First-principles data

SiH3SiHSiH3 on Co/Si-terminated CoSi(100) with preadsorbed Cp (1.9 nm⁻²), 1.56 nm² cell | r2SCAN+rVV10//rev-vdW-DF2 (remark: the same calculation in rev-vdW-DF2 missed its lab check on clean surfaces; the slab's lower magnetic state isn't used; the clean surface's cell may differ in width) | E_ads − E_ads(clean surface), positive if weaker: 0.32 eV
clean GaAs(110) surface, etch step *GaBr + HBr(g) → *GaBr-Br + H (on 1 As), where Br is shared with Ga (HBr splitting its H-Br bond; once the site has reacted with 1 HBr), 1.35 nm² cell | RPBE//r2SCAN+rVV10 (remark: not checked against measurements; a barrierless path may exist; a higher saddle may lie on the way; the molecule first splits at other atoms; the saddle covers only a later part of the step; the saddle covers only part of the step) | energy barrier for the reverse reaction: 0.16 eV
rutile TiO2 with 2 La for Ti and 1 W for Ti in 16 formula units, lowest arrangement found, stress-free, space group P1, the ideal rutile cell's axes a ≤ b | PBEsol on r2SCAN+rVV10 geometries (remark: this method missed its lab check; the rutile cell is partly reconstructed; the rutile cell can't hold a distortion that may lower it) | optical dielectric constant ε_opt (E ∥ a): 6.11 | bb component of the electronic dielectric tensor: 6.09 | optical permittivity ε∞ along c: 6.73
O-site F dopant in a-InGaZnO4 (270 K/ps quench), at an O site originally bonded to Zn at 1.89 Å, Zn at 1.95 Å, Zn at 2.10 Å, In at 2.17 Å | DFT (r2SCAN) (remark: a learned potential made the glass; not checked against measurements; one site in one model) | Fermi level, counted upwards from the conduction band minimum, at which the ion takes two electrons and parts into a neutral O vacancy and a distant ion (charge +1): 0.54 eV
pristine (-111) facet of m-ZrO2, Cl atom (bonded to Si, and to Zr of the surface; Cl-Si 2.20 Å, Cl-surface Zr 2.71 Å) of intact adsorbed SiHCl3, coverage 0.75 per nm² | r2SCAN ΔSCF on r2SCAN+rVV10 geometries (remark: not checked against measurements; at best metastable, as a reacted form is lower) | Cl 2p3/2 binding energy shift relative to Cl bonded to Si in gas-phase SiHCl3: -2.09 eV | Cl 2p3/2 binding-energy shift excluding final-state relaxation, relative to Cl bound to Si in gaseous SiHCl3: -0.48 eV | final-state effect on the Cl 2p3/2 core-electron binding energy shift from Cl bonded to Si in gaseous SiHCl3: -1.61 eV
Al(C2H5)Cl* → Al(C2H5)* + Cl* on the Al-terminated Ni2Al3(10-11) surface | RPBE//rev-vdW-DF2 (remark: this method puts whole depositions too far uphill) | reaction energy with each species adsorbed separately: -0.55 eV
coherently strained Al0.25Ga0.75N on GaN(0001), N atom (bonded to 4 Ga at 1.93 to 1.97 Å; 3.2 Å from the defect's centre; 4.2 Å into the GaN from the interface at the Ga face (0001) of GaN) at an N vacancy (charge +1; 4.2 Å into the GaN from the interface at the Ga face (0001) of GaN) in a stack | r2SCAN ΔSCF on HSE06 geometries (remark: atoms' shifts narrowly missed their lab check; one small model of the interface; the alloy is an ordered stand-in) | ΔEB(N 1s) relative to the same atom in the defect-free system: 0.38 eV
amorphous In-Ga oxide (In:Ga = 1:2), O atom (neighbours Ga at 1.88 Å (which has 3 O), Ga at 1.88 Å (4 O), Ga at 1.92 Å (4 O); 2.52 Å from the defect) at an O vacancy holding one H (charge -1; as H on metal; the missing O was bonded to 3 Ga; nearest metals Ga at 1.6 Å, Ga at 2.1 Å, Ga at 2.9 Å, In at 3.1 Å and In at 3.4 Å) | DFT (r2SCAN) (remark: not checked against measurements; a learned potential made the glass; metals trap two of the electrons, and in HSE06 such forms are almost never as stable as charge +1; includes a lasting rearrangement of the glass; without the cell's charged background, about 0.2 eV higher per unit of positive charge; with the core hole its sign may differ) | initial-state oxygen 1s core-electron binding energy minus its mean value in the film without defects: 0.61 eV | initial-state contribution to the O 1s binding energy shift, referenced to the same atom with no defect present: 0.84 eV
low quartz (silicon(IV) oxide), pair made of P replacing Si and S replacing O, charge 0, spin 1/2, about C1 symmetry, nucleus: O with 1 P at 1.63 Å and 1 Si at 1.64 Å, 1.63 Å from the atom with the most spin | r2SCAN on HSE06 geometries (remark: this charge is never the stable one) | quadrupolar coupling constant χ of oxygen-17: -5.77 MHz | site spin magnetisation (Voronoi-cell integration): 0.150 electrons
Ta4N5 (I4/m, No. 87), La impurity, rich limits set by the pure elements or spontaneous vacancies, ignoring other compounds | optB86b-vdW on r2SCAN geometries (remark: not checked against measurements; this route is in doubt) | equilibrium activation energy for diffusion by the interstitial mechanism, relative to its most stable site (Ta-rich limit): 5.19 eV | equilibrium activation energy for diffusion by the interstitial mechanism, relative to its most stable site (N-rich limit): 7.60 eV
Ni at the Σ13 (510)[001] STGB in bcc Mo, one solute atom per 0.76 nm² | DFT (r2SCAN) (remark: only its sign was checked against measurements) | change in Griffith work of interfacial separation per solute atom (Rice-Wang, negative if embrittling), solute kept at the site where cleavage finds it: 0.19 eV | change in ideal work of separation per area, solute remaining where cleavage leaves it: 0.04 J/m²
bare W(110) substrate, ordered monolayer of the carboxylic acid C12H25NO2 (R-COOH → RCOO* + ½ H2, R = 11-aminoundecyl), 4.04 molecules per nm², 2 per cell | optB88-vdW on rev-vdW-DF2 geometries (remark: not checked against measurements; a carboxylate has bent over, and binds through its carbon too) | average reaction energy per adsorbate (uncoated surface and gas as reference, negative = favourable): -3.52 eV
6-atom Nb cluster on bare β-Si3N4(0001), lowest form found, unreacted with the surface | r2SCAN+rVV10 (remark: this method missed its lab check; an atom lies within the surface; the surface is metastable, as it has a lower form) | energy per metal atom referenced to the bulk phase of the metal: 0.37 eV | Eb/n relative to isolated gas-phase atoms (positive = bound): 6.39 eV | energy required to break up into separate 4- and 2-atom clusters on the surface: -1.43 eV | energy required to break up into separate 3- and 3-atom clusters on the surface: -0.71 eV
hydrogen atom adsorbed on Al/Ni-terminated NiAl (110) at a NH precoverage of 6.4 per nm², 0.94 nm² cell | optB88-vdW//rev-vdW-DF2 (remark: the same calculation in rev-vdW-DF2 missed its lab check on clean surfaces) | formation energy E_f with respect to gaseous H2: -0.31 eV | E_ads − E_ads(clean surface), positive if weaker: -0.06 eV
clean Cu2O(111), C atom (in C5HF6O2; bonded to O and 2 C; one of 2 alike) of reacted hexafluoroacetylacetone (enol) (split into C5HF6O2 (on Cu) and H (on O)), coverage 0.81 per nm² | r2SCAN ΔSCF on r2SCAN+rVV10 geometries (remark: its lab check passed, but had no case like this; another termination may be more stable; the surface is metastable, as it has a lower form; includes a rearrangement of the slab; other products may be lower; less sure, as electrons probably drifted into a level that the hole pulls down) | C 1s BE (vs. E_vac of the adsorbate-free surface, one-point calibration to experiment): 291.37 eV
hydroxylated alpha-phase Al2O3 (0001) with 15.3 × 10¹⁴ bridging OH groups per cm², C atom (bonded to 3 H and C; one of 3 alike) of intact adsorbed Ta(NtBu)(NMe2)3, coverage 0.73 per nm² | HSE06 ΔSCF on r2SCAN+rVV10 geometries (remark: not checked against measurements) | core-level C 1s binding-energy shift (relative to C bonded to 3 H and C in gaseous Ta(NtBu)(NMe2)3): -0.95 eV
fluorinated wurtzite ZnO(10-10) with 11.9 F per nm², surface Zn atom (bonded to 2 O and F, and to F of the adsorbate; 2.6 Å below the adsorbate-free surface's top heavy atom) beside reacted MoF6 (split into F5MoO (with O from the slab, on Zn) and F (on Zn)), coverage 0.75 per nm² | r2SCAN on r2SCAN+rVV10 geometries (remark: the surface is metastable, as it has a lower form; other products may be lower) | ground-state partial charge on Zn from Bader analysis: 1.37 e | Bader atomic charge q(Zn) in the core-hole final state, hole charge counted: 1.97 e
(000-1) face of 4H-SiC with one H on each top C atom, after adsorbing 4.1 H atoms per nm², removal of one surface atom as CH4(g), 0.98 nm² cell | r2SCAN+rVV10 (remark: not checked against measurements; a rebuilt layer, which a real surface needn't reach; an upper bound; on the hexagonally stacked one of this polytype's two terraces) | energy required for removal at the least strongly held site found, any ligands being taken from the surface: 2.23 eV
SiH3Cl* → SiH3* + Cl* step on Si-terminated CoSi2(111) at a 1,4-diisopropyl-1,4-diazabutadiene (iPr-dad) precoverage of 0.7 nm⁻², 1.49 nm² cell, iPr-dad: 1,4-diisopropyl-1,4-diazabutadiene | harmonic transition-state theory on optB88-vdW//rev-vdW-DF2 (remark: the same calculation in rev-vdW-DF2 missed its lab check on clean surfaces' barriers) | log10 of the forward rate constant in s⁻¹ at 200 °C: 2.2 | log10 of the forward rate constant in s⁻¹ at 300 °C: 3.8 | log10 of the forward rate constant in s⁻¹ at 400 °C: 5.0 | log10 kb (s⁻¹ per site, unit coverages) at 300 °C: -1.8 | log10 γ (reaction probability per gas-phase collision with the surface, no blocking by the layer, 300 °C): -7.2
dissociation of adsorbed HCOOH into adsorbed COOH and H on the Ru(0001) surface precovered with 1.9 MeCp ligands per nm², 1.59 nm² cell | RPBE//rev-vdW-DF2 | energy barrier for the surface reaction from the adsorbed initial state: 0.53 eV | activation energy of the reverse reaction from the separately adsorbed products: 1.17 eV
zinc blende indium monophosphide, pair made of N replacing P and an In-site vacancy, charge -3, atom: N with 3 In at 2.12 Å, part of the defect | PBEsol ΔSCF on r2SCAN geometries (remark: such values missed their lab check; one k-point can split like atoms by about 0.3 eV) | N 1s core-level binding energy shift relative to substitutional N on the P site in charge state 0: -1.69 eV
amorphous In-Ga-Zn oxide (In:Ga:Zn = 1:1:2), Zn atom (neighbours O at 1.87, 1.91 and 1.96 Å; nearest metal Ga at 3.02 Å; 2.51 Å from the defect) at an O vacancy with one H 2.2 Å away (charge 0; as H on metal; the missing O was bonded to 2 Ga and 1 Zn; the metals nearest to the vacant site are Ga at 1.9 Å, Zn at 2.5 Å, Ga at 2.7 Å, Zn at 3.1 Å and Zn at 3.2 Å) | DFT (r2SCAN) (remark: not checked against measurements; a learned potential made the glass; the isotropic part lacks core polarization; this form is never the stable one in HSE06) | ⁶⁷Zn isotropic hf coupling: 21.9 MHz | smallest-magnitude ⁶⁷Zn A-tensor principal component: 18.5 MHz | principal ⁶⁷Zn hyperfine coupling constant of intermediate magnitude: 20.1 MHz | ⁶⁷Zn hyperfine tensor eigenvalue of greatest magnitude: 27.0 MHz
the reaction COH* → OH* + C* on Si-terminated ZrSi2(021) (axes c < a < b) | harmonic transition-state theory on RPBE//rev-vdW-DF2 | log10 of the forward rate constant in s⁻¹ at 200 °C: 8.3 | log10 of the forward rate constant in s⁻¹ at 300 °C: 9.0 | log10 of the forward rate constant in s⁻¹ at 400 °C: 9.5 | log10 kb (s⁻¹ per site, unit coverages) at 300 °C: -6.6
interstitial V in amorphous Si3N4, charge +3, Fermi level at mid-gap, mean over cells' lowest sites | PBEsol on r2SCAN geometries (remark: not checked against measurements; a learned potential made the glass; the guest binds to a flaw of the glass in some cells) | formation energy in the V-rich limit (bulk V reference): 2.33 eV | solution energy referenced to the isolated V atom: -3.64 eV